Computed values

3R-WSe2, N on the Se site, 3a site, fractional coordinates 0, 0, 0.25, growth limit where the defect forms most readily by r²SCAN+rVV10 with HSE06 band edges => ΔE_f(q = 0) with the Fermi energy at the VBM 1.50 eV, ΔE_f(q = -1) with the Fermi energy at the VBM 1.67 eV
monoclinic HfO2, S–Ba complex (S_O–Ba_Hf) by r2SCAN => pair binding energy (Ba_Hf (q = -2) + S_O (q = +2) -> (Ba_Hf–S_O) (q = 0), > 0 is attractive) 2.10 eV, pair binding energy (Ba_Hf (q = -2) + S_O (q = 0) -> (Ba_Hf–S_O) (q = -2), > 0 is attractive) 0.62 eV